{"compound": "La3 Mg1", "space_group": "Pm-3m", "system": "(111) slab, 8.7 Å film", "method": "PBEsol", "vacuum work function [eV]": 3.1}
{"compound": "chalcopyrite CuInSe2", "system": "substitutional titanium impurity at the indium site (Ti_In), 25% Ti", "measured": "undoped CuInSe2 (chalcopyrite, I-42d): band gap = 1.01 eV (300 K)", "method": "HSEsol", "calculated width of the largest electronic gap close to EF [eV]": 0.719, "calculated energy of the lowest unoccupied state relative to the highest occupied state [eV]": 0.719, "total magnetization of the cell [Bohr magnetons]": 1, "largest local magnetic moment (spin contribution) [Bohr magnetons]": 0.802}